First-principles data

PBEsol gives the band of the Si-O stretch of OH bonded to Si (one mode per cell) at the reacting site after the step Hf-O-H* + Ti(OMe)4 → Hf-O-Ti(OMe)3* + MeOH (earlier: HfCl4 binds at O-H and loses Cl as HCl, then H2O replaces the grafted group's Cl with OH, releasing HCl (three times)) on SiO2(101) (α-cristobalite, 4.9 single silanols/nm²) (1.6 nm² cell) (remark: such values missed their lab check in r2SCAN+rVV10; the product may have lower forms) a band position (harmonic approximation) of 945 cm-1.